DFT results

gaseous GaMe2(iPr-amd)⁻, doublet, anion of: (N,N'-diisopropylacetamidinato)dimethylgallium; ωB97X-D3(BJ) (remark: the ion is at best metastable); shortest Ga-C distance (center to ligand): 2.005 Å; longest Ga-C distance (center to ligand): 2.017 Å; Ga-N distance (center to ligand): 1.966 Å; C-Ga-C angle: 113 degrees; C-Ga-N angle: 117 degrees; N-Ga-N angle: 70 degrees